nickel monophosphide (NiP) (Pbca), structure optimized with r2SCAN, axes chosen so that b > c > a | r2SCAN + Boltzmann transport with a constant mean free path (remark: this method missed its lab check; the mean Hall coefficient's sign depends on the scattering that is assumed; the bands' parts of the mean Hall coefficient nearly cancel, so unequal scattering could change even its sign) | ordinary Hall effect (OHE) coefficient in a weak a-axis magnetic field at 295 K (negative for electrons) 7.88 ×10⁻¹⁰ m³/C | ordinary low-field Hall coefficient RH for B ∥ b at 295 K (negative for electrons) 1.21 ×10⁻¹⁰ m³/C | low-field ordinary RH (295 K, H ∥ c) -7.71 ×10⁻¹⁰ m³/C | ordinary RH at 295 K (low-field limit, directional average, negative if electron-like) 0.460 ×10⁻¹⁰ m³/C
W₃NiB₃ (Cmcm), r2SCAN-optimized geometry with lattice parameters a < b < c | HSE06 + Boltzmann transport with a constant relaxation time (remark: the same calculation in r2SCAN missed its lab check on Hall coefficients for a constant mean free path) | ordinary Hall effect (OHE) coefficient in a weak a-axis magnetic field at 295 K (negative for electrons) -3.92 ×10⁻¹⁰ m³/C | ordinary low-field Hall coefficient RH for B ∥ b at 295 K (negative for electrons) -2.17 ×10⁻¹⁰ m³/C | low-field ordinary RH (295 K, H ∥ c) -4.19 ×10⁻¹⁰ m³/C | ordinary RH at 295 K (low-field limit, directional average, negative if electron-like) -3.43 ×10⁻¹⁰ m³/C
Ti₂ReB₂ (P4/mbm), r2SCAN-relaxed structure | r2SCAN + Boltzmann transport with a constant relaxation time (remark: this method missed its lab check on Hall coefficients for a constant mean free path; a component's sign depends on the scattering that is assumed; so anisotropic that a polycrystal's value can lie far from the mean) | ordinary Hall effect (OHE) coefficient in a weak a-axis magnetic field at 295 K (negative for electrons) 0.800 ×10⁻¹⁰ m³/C | low-field ordinary RH (295 K, H ∥ c) 1.90 ×10⁻¹⁰ m³/C | ordinary RH at 295 K (low-field limit, directional average, negative if electron-like) 1.17 ×10⁻¹⁰ m³/C
Rh₂Si (Pnma), r²SCAN meta-GGA geometry, axes labelled c, a, b from longest to shortest | LAK + Boltzmann transport with a constant relaxation time (remark: the same calculation in r2SCAN missed its lab check on Hall coefficients for a constant mean free path) | ordinary Hall effect (OHE) coefficient in a weak a-axis magnetic field at 295 K (negative for electrons) 0.678 ×10⁻¹⁰ m³/C | ordinary low-field Hall coefficient RH for B ∥ b at 295 K (negative for electrons) -2.59 ×10⁻¹⁰ m³/C | low-field ordinary RH (295 K, H ∥ c) -2.92 ×10⁻¹⁰ m³/C | ordinary RH at 295 K (low-field limit, directional average, negative if electron-like) -1.61 ×10⁻¹⁰ m³/C
Pd₃TlH (Pm-3m), r2SCAN-relaxed structure | r2SCAN + SOC + Boltzmann transport with a constant mean free path (remark: the same calculation in r2SCAN missed its lab check; the mean Hall coefficient's sign depends on the scattering that is assumed) | ordinary Hall effect (OHE) coefficient at 295 K (weak field, negative for electrons) 3.27 ×10⁻¹⁰ m³/C
ScZn₂ (P6₃/mmc), r2SCAN-relaxed structure | LAK + Boltzmann transport with a constant relaxation time (remark: the same calculation in r2SCAN missed its lab check on Hall coefficients for a constant mean free path) | ordinary Hall effect (OHE) coefficient in a weak a-axis magnetic field at 295 K (negative for electrons) -0.074 ×10⁻¹⁰ m³/C | low-field ordinary RH (295 K, H ∥ c) -0.707 ×10⁻¹⁰ m³/C | ordinary RH at 295 K (low-field limit, directional average, negative if electron-like) -0.285 ×10⁻¹⁰ m³/C
Lu₂Ni₁₂As₇ (P-6), r2SCAN-relaxed structure | HSE06 + Boltzmann transport with a constant mean free path (remark: the same calculation in r2SCAN missed its lab check; so anisotropic that a polycrystal's value can lie far from the mean) | ordinary Hall effect (OHE) coefficient in a weak a-axis magnetic field at 295 K (negative for electrons) 6.57 ×10⁻¹⁰ m³/C | low-field ordinary RH (295 K, H ∥ c) 8.45 ×10⁻¹⁰ m³/C | ordinary RH at 295 K (low-field limit, directional average, negative if electron-like) 7.20 ×10⁻¹⁰ m³/C
CaAuCd (Pnma), r²SCAN meta-GGA geometry, axes labelled c, a, b from longest to shortest | PBEsol + Boltzmann transport with a constant mean free path (remark: the same calculation in r2SCAN missed its lab check; a component's sign depends on the scattering that is assumed) | ordinary Hall effect (OHE) coefficient in a weak a-axis magnetic field at 295 K (negative for electrons) 2.86 ×10⁻¹⁰ m³/C | ordinary low-field Hall coefficient RH for B ∥ b at 295 K (negative for electrons) -1.52 ×10⁻¹⁰ m³/C | low-field ordinary RH (295 K, H ∥ c) 0.980 ×10⁻¹⁰ m³/C | ordinary RH at 295 K (low-field limit, directional average, negative if electron-like) 0.772 ×10⁻¹⁰ m³/C
LiCaSi2 (Pnma), r2SCAN structure, axes b < a < c | HSE06 + Boltzmann transport with a constant relaxation time (remark: the same calculation in r2SCAN missed its lab check on Hall coefficients for a constant mean free path; so anisotropic that a polycrystal's value can lie far from the mean) | ordinary Hall effect (OHE) coefficient in a weak a-axis magnetic field at 295 K (negative for electrons) 5.13 ×10⁻¹⁰ m³/C | ordinary low-field Hall coefficient RH for B ∥ b at 295 K (negative for electrons) 21.9 ×10⁻¹⁰ m³/C | low-field ordinary RH (295 K, H ∥ c) 4.65 ×10⁻¹⁰ m³/C | ordinary RH at 295 K (low-field limit, directional average, negative if electron-like) 10.5 ×10⁻¹⁰ m³/C
Sr₂Pt₂In (C2/c), r2SCAN-relaxed structure, b < c < a | r2SCAN + SOC + Boltzmann transport with a constant relaxation time (remark: the same calculation in r2SCAN missed its lab check on Hall coefficients for a constant mean free path; a component's sign depends on the scattering that is assumed) | ordinary RH at 295 K (low-field limit, directional average, negative if electron-like) -19.0 ×10⁻¹⁰ m³/C
C14 Laves phase Na₂Ba (P6₃/mmc), r2SCAN-relaxed structure | r2SCAN + SOC + Boltzmann transport with a constant relaxation time (remark: the same calculation in r2SCAN missed its lab check on Hall coefficients for a constant mean free path; a lower, magnetic state may exist) | ordinary Hall effect (OHE) coefficient in a weak a-axis magnetic field at 295 K (negative for electrons) -6.89 ×10⁻¹⁰ m³/C | low-field ordinary RH (295 K, H ∥ c) -5.11 ×10⁻¹⁰ m³/C | ordinary RH at 295 K (low-field limit, directional average, negative if electron-like) -6.30 ×10⁻¹⁰ m³/C
BaAlGe (P-6m2), r2SCAN-relaxed structure | LAK + Boltzmann transport with a constant relaxation time (remark: the same calculation in r2SCAN missed its lab check on Hall coefficients for a constant mean free path; the lattice has imaginary phonons at 295 K in one or more functionals; so anisotropic that a polycrystal's value can lie far from the mean) | ordinary Hall effect (OHE) coefficient in a weak a-axis magnetic field at 295 K (negative for electrons) 5.37 ×10⁻¹⁰ m³/C | low-field ordinary RH (295 K, H ∥ c) -2.63 ×10⁻¹⁰ m³/C | ordinary RH at 295 K (low-field limit, directional average, negative if electron-like) 2.70 ×10⁻¹⁰ m³/C
LuRh₃B₂ (P6/mmm), r2SCAN-relaxed structure | HSE06 + Boltzmann transport with a constant mean free path (remark: the same calculation in r2SCAN missed its lab check; may not be converged; so anisotropic that a polycrystal's value can lie far from the mean) | ordinary Hall effect (OHE) coefficient in a weak a-axis magnetic field at 295 K (negative for electrons) 2.89 ×10⁻¹⁰ m³/C | low-field ordinary RH (295 K, H ∥ c) 8.46 ×10⁻¹⁰ m³/C | ordinary RH at 295 K (low-field limit, directional average, negative if electron-like) 4.75 ×10⁻¹⁰ m³/C
Ca5Pb3 (P63/mcm), r2SCAN structure | r2SCAN + SOC + Boltzmann transport with a constant relaxation time (remark: the same calculation in r2SCAN missed its lab check on Hall coefficients for a constant mean free path; so anisotropic that a polycrystal's value can lie far from the mean) | ordinary Hall effect (OHE) coefficient in a weak a-axis magnetic field at 295 K (negative for electrons) -20.6 ×10⁻¹⁰ m³/C | low-field ordinary RH (295 K, H ∥ c) 10.1 ×10⁻¹⁰ m³/C | ordinary RH at 295 K (low-field limit, directional average, negative if electron-like) -10.4 ×10⁻¹⁰ m³/C
cubic antiperovskite Ca₃AuN, r2SCAN-relaxed structure | PBEsol + Boltzmann transport with a constant relaxation time (remark: the same calculation in r2SCAN missed its lab check on Hall coefficients for a constant mean free path; the mean Hall coefficient's sign depends on the scattering that is assumed) | ordinary Hall effect (OHE) coefficient at 295 K (weak field, negative for electrons) 1.88 ×10⁻¹⁰ m³/C
Li3Pb (Fm-3m), r2SCAN structure | r2SCAN + Boltzmann transport with a constant relaxation time (remark: this method missed its lab check on Hall coefficients for a constant mean free path) | ordinary Hall effect (OHE) coefficient at 295 K (weak field, negative for electrons) 2.31 ×10⁻¹⁰ m³/C